Relaxed structures from a DFT study of CH2OH adsorbed on Ru(0001) precovered with 2.9 PF3 per nm²

They can include metastable forms and reference structures, such as a clean host or a free molecule. Learned potentials proposed many of the starting structures, and made any amorphous part.

A slab (CF9H3OP3Ru64), relaxed in rev-vdW-DF2 with the first 32 atoms held:
81
Lattice="10.8425 0 0 -5.4212 9.3898 0 0 0 22.5" pbc="T T F"
Ru 0 1.565 6
Ru 2.711 1.565 6
Ru 5.421 1.565 6
Ru 8.132 1.565 6
Ru -1.355 3.912 6
Ru 1.355 3.912 6
Ru 4.066 3.912 6
Ru 6.777 3.912 6
Ru -2.711 6.26 6
Ru 0 6.26 6
Ru 2.711 6.26 6
Ru 5.421 6.26 6
Ru -4.066 8.607 6
Ru -1.355 8.607 6
Ru 1.355 8.607 6
Ru 4.066 8.607 6
Ru 1.355 0.783 8.138
Ru 4.066 0.783 8.138
Ru 6.777 0.783 8.138
Ru 9.487 0.783 8.138
Ru 0 3.13 8.138
Ru 2.711 3.13 8.138
Ru 5.421 3.13 8.138
Ru 8.132 3.13 8.138
Ru -1.355 5.477 8.138
Ru 1.355 5.477 8.138
Ru 4.066 5.477 8.138
Ru 6.777 5.477 8.138
Ru -2.711 7.825 8.138
Ru 0 7.825 8.138
Ru 2.711 7.825 8.138
Ru 5.421 7.825 8.138
Ru 0.008 1.554 10.263
Ru 2.721 1.566 10.261
Ru 5.433 1.551 10.266
Ru 8.141 1.566 10.253
Ru -1.363 3.908 10.256
Ru 1.367 3.908 10.268
Ru 4.064 3.913 10.268
Ru 6.783 3.908 10.279
Ru 2.725 6.249 10.271
Ru 5.42 6.25 10.262
Ru -2.702 6.263 10.273
Ru 0.01 6.257 10.257
Ru -4.049 8.6 10.283
Ru -1.348 8.611 10.261
Ru 1.357 8.608 10.258
Ru 4.073 8.606 10.268
Ru 1.365 0.786 12.329
Ru 4.052 0.761 12.327
Ru 6.785 0.782 12.321
Ru 9.487 0.782 12.321
Ru 2.707 3.128 12.33
Ru 8.136 3.098 12.32
Ru -1.317 5.486 12.303
Ru 1.367 5.47 12.325
Ru 4.05 5.469 12.328
Ru -0.012 7.816 12.32
Ru 5.408 7.848 12.313
Ru -0.01 3.128 12.448
Ru 5.408 3.107 12.436
Ru 6.803 5.492 12.355
Ru -2.734 7.808 12.394
Ru 2.7 7.823 12.443
C -3.184 7.305 14.421
O 7.103 5.939 14.497
P 5.35 3.044 14.634
P -0.135 3.209 14.635
P 2.72 7.831 14.642
H -3.065 5.333 14.867
H -3.945 7.959 14.873
H -2.257 7.349 15.012
F -1.121 4.263 15.349
F 4.819 1.762 15.401
F 4.512 4.115 15.447
F 4.094 7.681 15.425
F 2.184 9.089 15.446
F -0.61 1.948 15.472
F 6.703 3.205 15.462
F 1.136 3.551 15.514
F 1.918 6.731 15.457

A slab (CF9H3OP3Ru64), relaxed in rev-vdW-DF2 with the first 32 atoms held:
81
Lattice="10.8425 0 0 -5.4212 9.3898 0 0 0 22.5" pbc="T T F"
Ru 0 1.565 6
Ru 2.711 1.565 6
Ru 5.421 1.565 6
Ru 8.132 1.565 6
Ru -1.355 3.912 6
Ru 1.355 3.912 6
Ru 4.066 3.912 6
Ru 6.777 3.912 6
Ru -2.711 6.26 6
Ru 0 6.26 6
Ru 2.711 6.26 6
Ru 5.421 6.26 6
Ru -4.066 8.607 6
Ru -1.355 8.607 6
Ru 1.355 8.607 6
Ru 4.066 8.607 6
Ru 1.355 0.783 8.138
Ru 4.066 0.783 8.138
Ru 6.777 0.783 8.138
Ru 9.487 0.783 8.138
Ru 0 3.13 8.138
Ru 2.711 3.13 8.138
Ru 5.421 3.13 8.138
Ru 8.132 3.13 8.138
Ru -1.355 5.477 8.138
Ru 1.355 5.477 8.138
Ru 4.066 5.477 8.138
Ru 6.777 5.477 8.138
Ru -2.711 7.825 8.138
Ru 0 7.825 8.138
Ru 2.711 7.825 8.138
Ru 5.421 7.825 8.138
Ru 8.146 1.553 10.245
Ru 0.003 1.557 10.261
Ru 2.72 1.556 10.266
Ru 5.415 1.574 10.253
Ru -1.354 3.904 10.276
Ru 1.351 3.919 10.251
Ru 4.082 3.915 10.269
Ru 6.785 3.892 10.271
Ru -2.712 6.267 10.261
Ru 0.009 6.264 10.291
Ru 2.723 6.25 10.276
Ru 5.42 6.264 10.275
Ru -4.051 8.601 10.264
Ru -1.343 8.604 10.28
Ru 1.364 8.596 10.265
Ru 4.063 8.61 10.253
Ru 1.367 0.783 12.316
Ru 4.05 0.762 12.327
Ru 9.501 0.816 12.32
Ru 0.016 3.099 12.315
Ru 5.409 3.125 12.318
Ru 1.369 5.503 12.326
Ru 4.05 5.485 12.325
Ru 6.76 5.459 12.328
Ru 0 7.824 12.332
Ru 2.699 7.805 12.325
Ru -2.683 7.859 12.326
Ru 6.775 0.786 12.427
Ru 2.714 3.138 12.444
Ru 8.19 3.186 12.381
Ru -1.348 5.455 12.352
Ru 5.412 7.855 12.457
C -2.425 4.344 14.178
H -1.607 5.147 14.316
O 7.13 4.971 14.453
P 6.747 0.875 14.619
P 2.638 3.171 14.641
P 5.368 8.103 14.632
H 8.665 3.616 14.97
H 7.22 5.766 15.025
F 0.08 0.136 15.32
F 8.104 0.971 15.442
F 6.013 2.07 15.368
F 1.289 3.553 15.393
F 2.942 1.856 15.471
F 3.587 4.143 15.457
F 4.143 7.587 15.493
F 0.681 9.089 15.464
F 6.505 7.412 15.555

A slab (CF9H3OP3Ru64), relaxed in rev-vdW-DF2 with the first 32 atoms held:
81
Lattice="10.8425 0 0 -5.4212 9.3898 0 0 0 22.5" pbc="T T F"
Ru 0 1.565 6
Ru 2.711 1.565 6
Ru 5.421 1.565 6
Ru 8.132 1.565 6
Ru -1.355 3.912 6
Ru 1.355 3.912 6
Ru 4.066 3.912 6
Ru 6.777 3.912 6
Ru -2.711 6.26 6
Ru 0 6.26 6
Ru 2.711 6.26 6
Ru 5.421 6.26 6
Ru -4.066 8.607 6
Ru -1.355 8.607 6
Ru 1.355 8.607 6
Ru 4.066 8.607 6
Ru 1.355 0.783 8.138
Ru 4.066 0.783 8.138
Ru 6.777 0.783 8.138
Ru 9.487 0.783 8.138
Ru 0 3.13 8.138
Ru 2.711 3.13 8.138
Ru 5.421 3.13 8.138
Ru 8.132 3.13 8.138
Ru -1.355 5.477 8.138
Ru 1.355 5.477 8.138
Ru 4.066 5.477 8.138
Ru 6.777 5.477 8.138
Ru -2.711 7.825 8.138
Ru 0 7.825 8.138
Ru 2.711 7.825 8.138
Ru 5.421 7.825 8.138
Ru 4.058 3.917 10.25
Ru -4.068 8.611 10.243
Ru 0.009 1.566 10.282
Ru 2.728 1.565 10.266
Ru 5.437 1.554 10.263
Ru 8.133 1.571 10.273
Ru -1.343 3.916 10.275
Ru 1.363 3.903 10.264
Ru 6.787 3.908 10.264
Ru -2.704 6.249 10.267
Ru -0.007 6.269 10.252
Ru 2.722 6.255 10.271
Ru 5.434 6.253 10.255
Ru -1.34 8.607 10.273
Ru 1.357 8.596 10.284
Ru 4.086 8.601 10.269
Ru 1.379 0.818 12.311
Ru 4.082 0.779 12.324
Ru 6.76 0.77 12.323
Ru 9.495 0.817 12.35
Ru -0.006 3.128 12.321
Ru 2.702 3.102 12.32
Ru 8.148 3.157 12.323
Ru -1.37 5.468 12.328
Ru 4.076 5.457 12.312
Ru 6.78 5.477 12.318
Ru 0.002 7.84 12.334
Ru 2.735 7.845 12.344
Ru 5.417 3.134 12.438
Ru -2.718 7.832 12.43
Ru 5.365 7.817 12.393
Ru 1.345 5.465 12.451
C 4.231 8.146 14.174
H 3.125 7.853 14.287
O 9.626 0.19 14.496
P 5.42 3.178 14.635
P 1.201 5.253 14.633
P -2.837 7.917 14.616
H 10.512 0.435 14.842
H 4.691 7.575 14.998
F 1.69 3.917 15.344
F -3.731 9.04 15.348
F 6.78 3.041 15.437
F 4.879 4.46 15.405
F -0.202 5.345 15.371
F -3.418 6.695 15.448
F 4.599 2.103 15.461
F -1.541 8.148 15.494
F 1.973 6.252 15.599

A slab (CF9H3OP3Ru64), relaxed in rev-vdW-DF2 with the first 32 atoms held:
81
Lattice="10.8425 0 0 -5.4212 9.3898 0 0 0 22.5" pbc="T T F"
Ru 0 1.565 6
Ru 2.711 1.565 6
Ru 5.421 1.565 6
Ru 8.132 1.565 6
Ru -1.355 3.912 6
Ru 1.355 3.912 6
Ru 4.066 3.912 6
Ru 6.777 3.912 6
Ru -2.711 6.26 6
Ru 0 6.26 6
Ru 2.711 6.26 6
Ru 5.421 6.26 6
Ru -4.066 8.607 6
Ru -1.355 8.607 6
Ru 1.355 8.607 6
Ru 4.066 8.607 6
Ru 1.355 0.783 8.138
Ru 4.066 0.783 8.138
Ru 6.777 0.783 8.138
Ru 9.487 0.783 8.138
Ru 0 3.13 8.138
Ru 2.711 3.13 8.138
Ru 5.421 3.13 8.138
Ru 8.132 3.13 8.138
Ru -1.355 5.477 8.138
Ru 1.355 5.477 8.138
Ru 4.066 5.477 8.138
Ru 6.777 5.477 8.138
Ru -2.711 7.825 8.138
Ru 0 7.825 8.138
Ru 2.711 7.825 8.138
Ru 5.421 7.825 8.138
Ru 5.413 1.565 10.249
Ru 1.364 8.596 10.25
Ru 4.06 8.608 10.249
Ru 0.012 1.561 10.27
Ru 2.714 1.551 10.269
Ru 8.142 1.564 10.267
Ru -1.353 3.903 10.289
Ru 1.353 3.914 10.267
Ru 4.081 3.906 10.269
Ru 6.784 3.896 10.278
Ru 5.425 6.249 10.265
Ru -2.716 6.258 10.266
Ru 0.004 6.266 10.266
Ru 2.727 6.256 10.268
Ru -4.061 8.601 10.259
Ru -1.341 8.608 10.271
Ru 1.36 0.767 12.321
Ru 4.061 0.756 12.324
Ru 9.507 0.8 12.319
Ru -0.023 3.092 12.324
Ru 5.427 3.142 12.331
Ru 8.13 3.135 12.331
Ru 6.764 5.444 12.325
Ru 1.374 5.493 12.347
Ru 4.086 5.468 12.321
Ru -2.722 7.847 12.313
Ru 2.721 7.816 12.31
Ru 6.776 0.772 12.444
Ru 2.716 3.106 12.433
Ru -1.356 5.485 12.354
Ru -0.037 7.769 12.386
Ru 5.408 7.821 12.444
C -0.377 6.601 14.165
H -1.185 5.784 14.296
O 0.863 5.893 14.505
P 6.969 0.82 14.628
P 2.593 3.001 14.629
P 5.403 7.77 14.638
H 1.499 6.547 14.867
H -0.647 7.308 14.965
F 8.379 1.113 15.303
F 1.18 2.975 15.348
F 3.219 1.776 15.415
F 6.331 6.746 15.421
F 4.061 7.436 15.432
F 6.135 1.84 15.506
F 3.236 4.152 15.512
F 1.22 8.914 15.51
F -5.045 9.054 15.478

A slab (CF9H3OP3Ru64), relaxed in rev-vdW-DF2 with the first 32 atoms held:
81
Lattice="10.8425 0 0 -5.4212 9.3898 0 0 0 22.5" pbc="T T F"
Ru 0 1.565 6
Ru 2.711 1.565 6
Ru 5.421 1.565 6
Ru 8.132 1.565 6
Ru -1.355 3.912 6
Ru 1.355 3.912 6
Ru 4.066 3.912 6
Ru 6.777 3.912 6
Ru -2.711 6.26 6
Ru 0 6.26 6
Ru 2.711 6.26 6
Ru 5.421 6.26 6
Ru -4.066 8.607 6
Ru -1.355 8.607 6
Ru 1.355 8.607 6
Ru 4.066 8.607 6
Ru 1.355 0.783 8.138
Ru 4.066 0.783 8.138
Ru 6.777 0.783 8.138
Ru 9.487 0.783 8.138
Ru 0 3.13 8.138
Ru 2.711 3.13 8.138
Ru 5.421 3.13 8.138
Ru 8.132 3.13 8.138
Ru -1.355 5.477 8.138
Ru 1.355 5.477 8.138
Ru 4.066 5.477 8.138
Ru 6.777 5.477 8.138
Ru -2.711 7.825 8.138
Ru 0 7.825 8.138
Ru 2.711 7.825 8.138
Ru 5.421 7.825 8.138
Ru 0.008 1.554 10.263
Ru 2.721 1.566 10.261
Ru 5.433 1.551 10.266
Ru 8.141 1.566 10.253
Ru -1.363 3.908 10.257
Ru 1.367 3.908 10.268
Ru 4.064 3.913 10.268
Ru 6.783 3.908 10.279
Ru 2.725 6.249 10.271
Ru 5.42 6.25 10.262
Ru -2.702 6.263 10.273
Ru 0.011 6.257 10.257
Ru -4.05 8.6 10.283
Ru -1.348 8.611 10.262
Ru 1.357 8.607 10.258
Ru 4.073 8.606 10.268
Ru 1.365 0.786 12.329
Ru 4.052 0.761 12.327
Ru 6.785 0.782 12.321
Ru 9.487 0.782 12.321
Ru 2.707 3.128 12.33
Ru 8.136 3.098 12.32
Ru -1.318 5.486 12.303
Ru 1.368 5.47 12.325
Ru 4.05 5.469 12.328
Ru -0.012 7.816 12.32
Ru 5.407 7.847 12.313
Ru -0.009 3.128 12.448
Ru 5.409 3.107 12.437
Ru 6.803 5.492 12.356
Ru -2.733 7.808 12.393
Ru 2.701 7.823 12.443
C -3.165 7.299 14.423
O 7.105 5.941 14.496
P 5.352 3.041 14.634
P -0.136 3.211 14.635
P 2.726 7.831 14.642
H 7.766 5.324 14.872
H -3.913 7.962 14.88
H -2.234 7.328 15.009
F -1.121 4.267 15.347
F 4.832 1.755 15.401
F 4.506 4.105 15.449
F 4.102 7.675 15.421
F 2.198 9.092 15.447
F -0.614 1.951 15.473
F 6.705 3.212 15.461
F 1.134 3.553 15.515
F 1.922 6.736 15.459
